{"formula": "ZrGeSi₂O₈", "sg": "No. 5", "case": "-4.5% (100) biaxial strain, out-of-plane dimension fixed", "xc": "PBEsol", "remark": "doubtful", "hole mass (harmonic mean over directions) [m_e]": 3.105}